Calculated properties

Within SevenNet-0 (machine-learned potential), the point defect V_Zn× in zinc-blende ZnS [F-43m] (S-rich case, periodic cell with 32 atoms) is found to have a ΔEf of 1.63 eV.